First-principles data

Q: What does DFT (PBEsol) give for Al₄N₂PAs in P4̄2m?
A: The density of states within about 0.2 eV of the Fermi level is 0.181 states/eV per atom.

Task: estimate the r2SCAN meta-GGA result for PdAu₂In in P4/mmm.
Answer: density of states within about 0.2 eV of the Fermi level 0.396 states/eV per atom and mean Fermi velocity 7.639 10⁵ m/s